| formula | space group | case | functional | result |
|---|---|---|---|---|
| MnCo<sub>2</sub>InN | P4/mmm, no. 123 | - | PBEsol+DMFT | largest local d moment surviving at long times in the paramagnet 2.668 Bohr magnetons; largest instantaneous d-electron local moment 3.037 Bohr magnetons |
| L12 Ni<sub>3</sub>Ge | Pm-3m, no. 221 | at a pressure of 9 GPa | PBEsol+DMFT | largest local d moment surviving at long times in the paramagnet 0.073 Bohr magnetons; largest instantaneous d-electron local moment 0.997 Bohr magnetons; quasiparticle mass enhancement 1.506 |
| Mo<sub>2</sub>Al<sub>3</sub> | I4/mmm, no. 139 | (001) in-plane biaxial strain of +2.4% | PBEsol+DMFT | largest local d moment surviving at long times in the paramagnet 0.105 Bohr magnetons; largest instantaneous d-electron local moment 1.742 Bohr magnetons; quasiparticle mass enhancement 1.096 |
| hexagonal SrNiO3 | P63/mmc | - | PBEsol+DMFT | largest local d moment surviving at long times in the paramagnet 0.050 Bohr magnetons; largest instantaneous d-electron local moment 1.175 Bohr magnetons |
| FePdS2 | P-6m2 | - | PBEsol+DMFT | largest local d moment surviving at long times in the paramagnet 0.625 Bohr magnetons; largest instantaneous d-electron local moment 1.788 Bohr magnetons; quasiparticle mass enhancement 1.578 |
| Pt6FeCr | P4/mmm | -1.6% biaxial strain parallel to (110) | PBEsol+DMFT | largest local d moment surviving at long times in the paramagnet 3.517 Bohr magnetons; largest instantaneous d-electron local moment 3.762 Bohr magnetons |
| super-tetragonal bismuth ferrite | - | uniaxial [110] strain of -1.2% | PBEsol+DMFT | largest local d moment surviving at long times in the paramagnet 4.660 Bohr magnetons; largest instantaneous d-electron local moment 4.691 Bohr magnetons |
| Co<sub>2</sub>Ni<sub>2</sub>Cu | R3m, no. 160 | - | PBEsol+DMFT | largest local d moment surviving at long times in the paramagnet 0.927 Bohr magnetons; largest instantaneous d-electron local moment 1.648 Bohr magnetons; quasiparticle mass enhancement 2.316 |
| MoFe<sub>2</sub>Pt | I-4m2, no. 119 | - | PBEsol+DMFT | largest local d moment surviving at long times in the paramagnet 1.361 Bohr magnetons; largest instantaneous d-electron local moment 2.175 Bohr magnetons; quasiparticle mass enhancement 2.498 |
| NbMnPt<sub>4</sub>Al<sub>2</sub> | P4/mmm, no. 123 | using the CrMnPt<sub>4</sub>Al<sub>2</sub> cell parameters | PBEsol+DMFT | largest local d moment surviving at long times in the paramagnet 3.561 Bohr magnetons; largest instantaneous d-electron local moment 3.711 Bohr magnetons |
| In<sub>3</sub>Ag<sub>2</sub>Co<sub>2</sub>Sb<sub>3</sub> | P3m1, no. 156 | using the In<sub>3</sub>Cu<sub>2</sub>Co<sub>2</sub>Sb<sub>3</sub> cell parameters | PBEsol+DMFT | largest local d moment surviving at long times in the paramagnet 0.125 Bohr magnetons; largest instantaneous d-electron local moment 1.333 Bohr magnetons; quasiparticle mass enhancement 1.188 |
| TiCo<sub>8</sub> | I4/mmm, no. 139 | - | PBEsol+DMFT | largest local d moment surviving at long times in the paramagnet 0.569 Bohr magnetons; largest instantaneous d-electron local moment 1.609 Bohr magnetons; quasiparticle mass enhancement 1.880 |